Computed values

the gas-phase dissociative electron attachment e⁻ + AsH2(NMe2) → AsH(NMe2)⁻ + H was studied in r2SCAN-D4//ωB97X-D3(BJ) (remark: not checked against measurements), where its thermochemical threshold energy at 0 K equals 1.91 eV. the gas-phase reaction InCl2(NH2) → InCl(NH2) + Cl was studied in PBE0-D3(BJ), where its In-Cl distance to the leaving ligand in the reactant equals 2.310 Å, its total Wiberg-Mayer bond order to the leaving ligand equals 0.90, its relaxed force constant of the bond that breaks equals 216 N/m, its Bader charge on the leaving ligand in the reactant equals -0.58 e and its electronic dissociation energy to unrelaxed fragments equals 382 kJ/mol. Within r2SCAN+SOC + Boltzmann transport with a constant mean free path, LiSrGe2 (Pnma) (r2SCAN structure, axes b < a < c) (remark: the same calculation in r2SCAN missed its lab check; a component's sign depends on the scattering that is assumed; so anisotropic that a polycrystal's value can lie far from the mean) is found to have an ordinary weak-field Hall coefficient at 295 K (negative if electron-like) (field along a) of -5.89 ×10⁻¹⁰ m³/C, an ordinary weak-field Hall coefficient at 295 K (negative if electron-like) (field along b) of -7.54 ×10⁻¹⁰ m³/C, an ordinary weak-field Hall coefficient at 295 K (negative if electron-like) (field along c) of -0.846 ×10⁻¹⁰ m³/C and an ordinary weak-field Hall coefficient at 295 K (negative if electron-like) (averaged over directions) of -4.76 ×10⁻¹⁰ m³/C. Within r²SCAN, HfO$_{2}$ in the monoclinic P21/c phase with cation-site fractions of 12.5% Y and 6.25% Ti and a compensating O-site vacancy fraction of 3.12% (zero stress, one Hf$_{26}$Y$_{4}$Ti$_{2}$O$_{62}$ special quasirandom structure (SQS)) (remark: not checked against measurements) is found to have a mean optical permittivity of 4.50. An S atom (bonded to H and C, and to Ni of the surface) of intact adsorbed EtSH on bare (110) face of NiAl (areal coverage of 1.08 per square nanometer) was studied in r2SCAN ΔSCF on r2SCAN+rVV10 geometries (remark: its lab check passed, but had no case like this), where its core-level S 2p3/2 binding energy (from the Fermi level, calibrated to one measured line) equals 163.69 eV. Within r²SCAN, a Zn atom (bonded to 4 O and 1 H; to 5 O without the defect; 1.86 Å from the defect) at interstitial H (charge -1; as H on metal; nearest metals Zn at 1.6 Å, Zn at 1.9 Å, In at 2.9 Å, Zn at 3.0 Å and Zn at 3.0 Å) in a-InZnO (In:Zn = 1:3) (remark: not checked against measurements; a learned potential made the glass; usually not the lowest form at this charge; without the cell's charged background, about 0.2 eV higher per unit of positive charge; with the core hole its sign may differ) is found to have an initial-state Zn 1s binding-energy shift (relative to its element's mean in the defect-free film) of 0.26 eV and an initial-state Zn 1s binding-energy shift (relative to the same atom without the defect) of 0.31 eV. the aqueous Si(NHSiH$_{3}$)(OSiH$_{3}$)(OH)-OSiH$_{3}$ + HF + H$_{3}$O⁺ reaction (Si–O cleavage, silicon oxynitride cluster model) (3 additional explicit water molecules, 1 M preassociated etchant, alternative associative pathway, not the lowest path found) was studied in r2SCAN-D4/SMD//B3LYP-D4 (remark: this method missed its lab check), where its Gibbs energy barrier at 25 °C (largest rise from the reactants or any minimum reached first) equals 51.6 kJ/mol. aqueous Si(OSiH3)(GeH3)2-GeH3 (before any attack on the bond shown by the dash) was studied in ωB97M-V/SMD//B3LYP-D4, where its Si-Ge Wiberg bond order (bond to the leaving group) equals 0.95, its intrinsic atomic orbital charge on the central Si equals 0.62 e, its intrinsic atomic orbital charge on the leaving Ge equals 0.20 e, its HOMO energy equals -9.113 eV and its LUMO energy (may be a diffuse state) equals 0.931 eV.